Computed values

According to HSE06 ΔSCF on r2SCAN+rVV10 geometries, a surface Hf atom (bonded to 7 O, and to F of the adsorbate; 1.5 Å below the adsorbate-free surface's top heavy atom) beside reacted F2 (split into 2 × F (on Hf)) on HfO2(-111) (monoclinic, clean surface) (adsorbed at an areal density of 0.76/nm²) (remark: its lab check passed, but had no case like this; its calibration, in a metal, may not carry over; other products may be lower; less sure for a transition metal in a compound) has a core-level Hf 4f7/2 binding energy (from the vacuum level of the adsorbate-free surface, calibrated to one measured line) of 21.16 eV. According to HSE06 ΔSCF on r2SCAN+rVV10 geometries, a Hf atom (in Cl3Hf; bonded to 3 Cl, and to 3 N of the surface) of the adsorbed product of the step N-H* + HfCl4 → N-HfCl3* + HCl on α-cristobalite SiO2(101) with 4.9 NH2 per nm² (coverage 0.61 per nm²) (remark: its lab check passed, but had no case like this; one of several forms of this termination; the surface is metastable, as it has a lower form; its calibration, in a metal, may not carry over; the product may have lower forms; less sure for a transition metal in a compound) has a core-level Hf 4f7/2 binding energy (from the vacuum level of the adsorbate-free surface, calibrated to one measured line) of 21.07 eV.